Computed values

| compound | space group | system | method | remark | result |
|---|---|---|---|---|---|
| Rb2NiTe2 | Immm | - | DFT (PBE) | - | longest Rb–X distance (X = first-shell neighbor) 4.675 angstrom |
| Rb$_2$CaHfSe$_4$ | #12 | [100] axis strained uniaxially by +2.4% | DFT (PBEsol) | - | longest Rb–X distance (X = first-shell neighbor) 3.455 angstrom; average transverse strain -0.579 % |
| Cs3KRb2Cl3Br3 | Cmm2 | +2.4% biaxial strain in the (010) plane | DFT (PBE) | - | longest Rb–X distance (X = first-shell neighbor) 4.439 angstrom; perpendicular strain ε$_⊥$ along the (010) normal -1.989 % |
| RbAlO$_2$ | #33 | (001)-plane biaxial strain: -1% | DFT (PBE) | - | longest Rb–X distance (X = first-shell neighbor) 3.148 angstrom; perpendicular strain ε$_⊥$ along the (001) normal 1.279 % |
| KRbY$_2$Cd$_2$As$_4$ | #8 | (001)-plane biaxial strain: +1.5% | DFT (PBEsol) | - | longest Rb–X distance (X = first-shell neighbor) 4.277 angstrom; perpendicular strain ε$_⊥$ along the (001) normal -1.156 % |
| Cs$_3$RbF$_4$ | #65 | [100] axis strained uniaxially by -1.5% | DFT (PBE) | - | longest Rb–X distance (X = first-shell neighbor) 2.959 angstrom; average transverse strain 0.466 % |
| RbFePBr | #9 | [001] axis strained uniaxially by +2% | DFT (PBEsol) | doubtful | longest Rb–X distance (X = first-shell neighbor) 3.884 angstrom; average transverse strain -0.745 % |
| RbAuSe | #63 | - | DFT (PBE) | - | longest Rb–X distance (X = first-shell neighbor) 4.299 angstrom |